Calculated properties

With DFT (LDA), we obtain for a (010) film of Pt2B (about 8 Å thick) a work function of 5.37 eV. Calculations on the (100) surface of HfZrSn in P4/nmm (10.2 Å film) with DFT (r2SCAN) yield a work function of 3.95 eV. Calculations on a film with its surfaces parallel to the (11-20) planes of KYbS2 (≈8-Å-thick layer) with DFT-PBEsol yield a work function of 4.58 eV. Calculations on a film with its surfaces parallel to the (111) planes of La6In2N (thickness ≈ 12 Å, indices referred to the ordered cell) with DFT-PBEsol yield a work function of 3.05 eV. With MGGAC, we obtain for a film with its surfaces parallel to the (100) planes of CaRuCuSi2 (~8 Å thick, outermost Ca replaced by Sr) a work function of 3.59 eV. With rMS-RPBEl, we obtain for a (101)-oriented surface of RuNi2Al3 in P4/mmm (5.6 Å thin film) a work function of 4.31 eV. Calculations on a (001)-oriented surface of PdHg in P213 (7.8 Å thin film) with WC yield a work function of 3.98 eV. Calculations on a (10-10)-oriented surface of Sc6Sn2Si in P-62m (13.3 Å thin film) with DFT (LDA) yield a work function of 3.77 eV. With HSEsol, we obtain for a (10-10)-oriented surface of ZrNi2Sn in P63/mmc (3.7 Å thin film) (remark: doubtful) a work function of 3.62 eV. Calculations on a (001)-oriented surface of CaMn4Ge6 in I-42m (13.1 Å thin film) with HSEsol (remark: doubtful) yield a work function of 5.12 eV. With r²SCAN+SOC, we obtain for a (10-10)-oriented surface of MgLaPd in P-62m (19.8 Å thin film) a work function of 2.73 eV. Calculations on the (110) surface of CoNiAs in F-43m (7.6 Å film) with hybrid DFT (HSE06) yield a work function of 4.79 eV. With hybrid DFT (HSE06), we obtain for a (100)-oriented surface of NiHfAs2 in P4/nmm (7.6 Å thin film) a work function of 4.67 eV. With r²SCAN+SOC, we obtain for a (100)-oriented surface of SrRuP in P4/nmm (4.0 Å thin film) a work function of 3.69 eV. Calculations on a (110)-oriented surface of Zr2TiAu in P4/mmm (8.8 Å thin film) with vdW-DF yield a work function of 3.28 eV. With hybrid DFT (HSE06), we obtain for a film with its surfaces parallel to the (001) planes of RhSb (~10 Å thick, outermost Sb replaced by As) a work function of 5.00 eV.